Calculated properties

Task: estimate the DFT-r2SCAN result for an O atom (bonded to 2 In and 2 Zn; 3.38 Å from the defect) at interstitial H (charge +1; as a hydroxyl; nearest metals Zn at 2.4 Å, Zn at 2.5 Å, Zn at 2.6 Å, In at 2.7 Å and Zn at 3.0 Å) in amorphous oxide of In and Zn in the atomic ratio 1:2 (remark: not checked against measurements; a learned potential made the glass; without the cell's charged background, about 0.2 eV higher per unit of positive charge; with the core hole its sign may differ).
Answer: initial-state O 1s binding-energy shift (relative to its element's mean in the defect-free film) 0.14 eV and initial-state O 1s binding-energy shift (relative to the same atom without the defect) 0.04 eV

Task: estimate the LAK on r2SCAN geometries result for a Zn atom (bonded to 4 O; 3.71 Å from the defect) at interstitial H (charge +1; as a hydroxyl; nearest metals Ga at 2.4 Å, Zn at 2.4 Å, Zn at 2.5 Å, Ga at 2.6 Å and Zn at 2.7 Å) in amorphous Ga-Zn oxide (Ga:Zn = 1:5) (remark: such values missed their lab check; a learned potential made the glass; the sign means little, as η is near 1).
Answer: quadrupole coupling C_Q of ⁶⁷Zn 16.3 MHz

Q: What does PBEsol + harmonic transition-state theory on rescaled r2SCAN geometries and vibrations give for O interstitial migration in hafnium diboride in #191 (along the fastest direction [001], p(O₂) = 1 bar, assuming a dilute solution and no compound formation) (remark: not checked against measurements)?
A: The log10 of the permeability in atoms/(m s) (100 °C) is -20.8, the log10 of the permeability in atoms/(m s) (400 °C) is -3.5 and the log10 of the permeability in atoms/(m s) (800 °C) is 4.6.

Q: What does DFT-HSE06 give for a complex of an O dopant on an As site and a Si dopant on an As site in gallium arsenide (charge -1, spin 1/2, about C1 symmetry, nucleus: As with 4 Ga at 2.44 to 2.47 Å, 2.47 Å from the atom with the most spin) (remark: this charge is never the stable one; the isotropic part lacks core polarization; in a test radical the isotropic part was over 25% off the all-electron value)?
A: The principal ⁷⁵As hyperfine value (smallest in size) is 87.5 MHz, the principal ⁷⁵As hyperfine value (middle in size) is 92.2 MHz and the principal ⁷⁵As hyperfine value (largest in size) is 134 MHz.

Q: What does DFT-HSE06 give for N on O's site next to interstitial H in MgO in Fm-3m (charge -1, spin 1/2, about Cs symmetry, nucleus: Mg with 1 H at 1.87 Å and 6 O at 2.07 to 2.19 Å, 1.87 Å from the atom with the most spin) (remark: this charge is never the stable one; the isotropic part lacks core polarization)?
A: The isotropic ²⁵Mg hyperfine coupling a is 2.12 MHz and the axial ²⁵Mg hyperfine coupling b (A∥ = a + 2b) is -0.72 MHz.

Task: estimate the CCSD(T)//ωB97X-D3(BJ) result for gaseous OsO3F2 (name: difluorotrioxoosmium) (remark: not checked against measurements; a large triples correction).
Answer: vertical electron affinity 3.37 eV

Q: What does DFT-r2SCAN give for an O atom (bonded to 3 Ga; 2.66 Å from the defect) at an O vacancy (charge 0; the missing O was bonded to 4 Ga; nearest metals Ga at 1.2 Å, Ga at 1.7 Å, Ga at 2.2 Å, Ga at 2.5 Å and Ga at 3.5 Å) in amorphous form of Ga₂O₃ (remark: not checked against measurements; a learned potential made the glass; with the core hole its sign may differ)?
A: The initial-state O 1s binding-energy shift (relative to its element's mean in the defect-free film) is -0.19 eV and the initial-state O 1s binding-energy shift (relative to the same atom without the defect) is 0.09 eV.

Q: What does PBEsol on HSE06 geometries give for a complex of a Ge dopant on a Zr site and a Ta dopant on a Zr site in monoclinic zirconia in #14 (charge 0, spin 1/2, about C1 symmetry, nucleus: O with 3 Zr at 2.10 to 2.22 Å, 2.42 Å from the atom with the most spin) (remark: this charge is never the stable one)?
A: The isotropic ¹⁷O hyperfine coupling a is -30.7 MHz, the axial ¹⁷O hyperfine coupling b (A∥ = a + 2b) is -8.19 MHz, the quadrupole coupling eQVzz/h of ¹⁷O is -1.08 MHz and the net spin on the atom (in its Voronoi cell) is 0.065 electrons.

Q: What does r2SCAN+rVV10 give for the reaction Ru(EtCp)2 → C14H17Ru* + H* (dissociative adsorption) on adsorbate-free Ir(111) (slab model with a 1.02 nm² lateral cell) (remark: this method missed its lab check on barriers; a lower path may exist; other bonds change too)?
A: The activation barrier (from the adsorbed state) is 0.76 eV.

Q: What does r2SCAN+rVV10 give for one Zn atom on free-standing monolayer 1T-TiS2 with one S vacancy in the upper face (remark: this method missed its lab check)?
A: The binding energy (at its deepest site, against the free atom, positive if bound) is 1.11 eV, the energy relative to the free atom (at the transition state for passing through) is 0.44 eV, the energy relative to bulk Zn (at its deepest site) is 0.58 eV, the energy relative to bulk Zn (at the transition state for passing through) is 2.13 eV, the energy relative to an adatom on the pristine sheet (at its deepest site) is 0.03 eV and the energy relative to an adatom on the pristine sheet (at the transition state for passing through) is 1.58 eV.

Task: estimate the HSE06-D3(BJ)//r2SCAN+rVV10 result for the ligand transfer F* + TiCl4 → Cl* + TiFCl3, which hands Cl to the added Al atom (originally bonded to 5 F; already with 2 Cl in place of as many F) on α-AlF3(01-12) with one added AlF3 unit (1.92 nm² cell) (remark: not checked against measurements; a state may be metastable).
Answer: reaction energy (from the separated reactants to the separated products, in the surface's lowest form found) 0.18 eV

Task: estimate the r2SCAN-D4//ωB97X-D3(BJ) result for gas-phase e⁻ + TiCl₄(C5H5N) → [TiCl₃(C5H5N)]⁺ + Cl + 2 e⁻ (py: pyridine) (remark: not checked against measurements).
Answer: thermochemical threshold energy at 0 K 9.96 eV

Q: What does TASK give for H_i near the a-ZrO₂/a-Al₂O₃ interface (distance to interface 2 = 4.2 Å, in a-ZrO₂, CN(O) = 1 at q = +1, CN(Zr) = 2 at q = -2) (remark: one site in one model; the same calculation in HSE06 missed its lab check)?
A: The transition level above valence band of amorphous ZrO2 (+1/-1) is 3.11 eV.

Q: What does transition-state theory on r2SCAN+rVV10 give for one HCl molecule in amorphous TiSi2O6 (at one cell's bottleneck, in a ring of 1 Ti, 7 Si and 8 O atoms, centred 1.76 Å from the nearest atom of the undisturbed glass, closest contact H to O 1.69 Å) (remark: not checked against measurements; a learned potential made the glass; bonds of the glass change; may hold only below about 10^5 Pa; for the intact gas, which may also react with the glass; counted from a lower form of the glass; uncertain by an order of magnitude or more; a real film may be far more permeable)?
A: The log10 of the permeability in mol/(m s Pa) (that cell's, dilute gas, 25 °C) is -55.0.

Q: What does r2SCAN+rVV10//rev-vdW-DF2 give for further O atom added to Mo(321) with an existing O coverage of 18.9 atoms nm⁻² (slab area 1.11 × 10⁻¹⁴ cm² per cell) (remark: the same calculation in rev-vdW-DF2 missed its lab check on clean surfaces; the surface itself rearranges; the layer rearranges into a higher form than its reference, and a lower one may exist; an adsorbed state may be short-lived; the layer has a lower arrangement that the search missed; may include a further rebuilding of the surface)?
A: The formation energy (against H2O(g) and H2(g)) is 0.31 eV and the change in adsorption energy from the clean surface (positive if weaker) is 2.26 eV.

Q: What does DFT-r2SCAN give for an In atom (bonded to 6 O; 3.87 Å from the defect) at an O vacancy (charge 0; the missing O was bonded to 1 In and 2 Zn; nearest metals Zn at 1.7 Å, Zn at 1.8 Å, In at 1.8 Å, In at 3.2 Å and Ga at 3.5 Å) in amorphous In-Ga-Zn oxide (In:Ga:Zn = 3:1:2) (remark: not checked against measurements; a learned potential made the glass; with the core hole its sign may differ)?
A: The initial-state In 1s binding-energy shift (relative to its element's mean in the defect-free film) is 0.18 eV and the initial-state In 1s binding-energy shift (relative to the same atom without the defect) is -0.04 eV.